First-principles data

With DFT-HSE06, we obtain for Tl₃YSc₂Se₆ (#12) a calculated band gap of 1.27 eV.
Calculations on CsFe(SO₄)₂ (#147) with DFT-HSE06 yield a calculated band gap of 3.72 eV.